First-principles data

## NbMo (space group P2/m)
AM05 results
density of states within about 0.2 eV of the Fermi level: 0.632 states/eV per atom

## CrSe2, sheet
DFT (LDA) results
work function: 5.66 eV

## HfAl₂SrO₆ (space group P4/mmm), at a pressure of 5 GPa
DFT-PBEsol results
lattice constant a: 3.646 Å
lattice constant c: 7.301 Å
density: 7.119 g/cm³
mean distance to the nearest neighbour: 1.960 Å
shortest distance from Hf to its first shell of neighbours: 2.419 Å
longest distance from Hf to its first shell of neighbours: 2.578 Å

## TaZrCN (space group P3m1)
r²SCAN+rVV10 results
computed band gap: 0.00 eV